DFT results

HfZrCu2 in P4/mmm
functional: r2SCAN
formation enthalpy: -0.1 eV atom⁻¹

intermetallic FeCo5 in P4/mmm
functional: r2SCAN
formation enthalpy: 0.0 eV atom⁻¹